First-principles data

formula & symmetry & case & observed & functional & remark & result \\
\hline
rhombohedral Al5N3As2 & No. 160 & - & - & mTASK & - & computed band gap 0.00 eV \\
orthorhombic Ba3CaO4 & No. 65 & at the lattice parameters of Sr3CaO4 & - & r2SCAN & - & mean distance to the nearest neighbour 2.459 Å; mean distance from the Ba site to its 6 nearest neighbours 2.585 Å \\
cubic YCu2Pb & No. 225 & - & - & LDA & without LO-TO splitting & highest zone-center phonon 173 cm⁻¹ \\
tetragonal TiWC & No. 109 & - & - & LDA & doubtful: it includes the strain energy of another functional's geometry & formation energy -0.47 eV per atom \\
rhombohedral CaSe (calcium selenide) & No. 160 & - & - & PBEsol & - & lowest optical phonon at the zone centre (negative if imaginary) 105.4 cm⁻¹; mean lattice thermal conductivity at 300 K 5.213 W/(m K); lattice thermal conductivity across the c axis at 300 K 5.372 W/(m K); lattice thermal conductivity along the c axis at 300 K 4.895 W/(m K); mean lattice thermal conductivity at 300 K with a single isotope of each element 5.409 W/(m K) \\
ZrSHCl & R3m & -2.4% uniaxial strain along [1-100] & - & r2SCAN+D3(BJ) & - & computed band gap 2.33 eV \\
monoclinic NaHClBr & No. 8 & ε_biax = +1.5% in the (100) plane, all other strains zero & - & r2SCAN+D3(BJ) & - & lowest optical phonon at the zone centre (negative if imaginary) 71.16 cm⁻¹; mean electronic relative permittivity 2.453; long-wavelength refractive index (mean over directions) 1.566 \\
rhombohedral BaGeO & No. 166 & at the lattice parameters of BaGeF & - & HSE06 & - & density of states within about 0.2 eV of the Fermi level 0.175 states/eV per atom \\
hexagonal Ti2TaB6 & No. 191 & - & - & PBEsol & - & phonon-limited resistivity at 300 K 4.9 μΩ cm \\
SrCu2O2 & I41/amd & +1% uniaxial strain along [001] & unstrained SrCu2O2 (tetragonal, I41/amd): optical gap = 3.3 eV (direct, approximate) & HSE06 & - & computed smallest direct gap 3.182 eV \\
hexagonal ZrNbMoN3 & No. 182 & - & - & HISS & - & volume 10.7 Å³ per atom \\
orthorhombic SrYAuSeTe2 & No. 63 & - & - & HSE06 & - & volume 28.5 Å³ per atom \\
monoclinic InGaAsSb & No. 11 & - & - & r2SCAN & - & volume 24.7 Å³ per atom \\
orthorhombic Cs4Na2Li2TeSe3 & No. 42 & - & - & PBEsol & - & hole mass (harmonic mean over directions) 0.915 m_e; shear modulus (Hill average) 9.48 GPa; Young's modulus (Hill average) 24.40 GPa; highest zone-centre vibration of the computed cell 283.7 cm⁻¹; energy of mixing from Cs2NaLiTe2 and Cs2NaLiSe2 in the P-4m2 structure 8.640 meV/atom; Poisson's ratio (Hill average) 0.287 \\
cubic ScNbCr4 & No. 216 & - & - & LDA & - & formation energy -0.01 eV per atom \\
hexagonal Nb4SiC2P & No. 187 & - & - & AM05 & - & density of states within about 0.2 eV of the Fermi level 0.370 states/eV per atom \\